SOGGA predicts that neutral H in an interstitial position (H(i)) in monoclinic TaCr3Ag2S8 (P2/m, #10) (28-atom simulation cell) (remark: not the ground state) has a calculated E_gap (HOMO-LUMO) of 0.000 eV.
HSE06 predicts that Ge substituting for O (Ge(O)) in lime (calcium oxide) (Ge doping level: 12.5%) has a calculated E_gap (HOMO-LUMO) of 0.000 eV, a net spin magnetic moment per cell of 2 μ_B and a largest local magnetic moment (spin contribution) of 0.749 μ_B.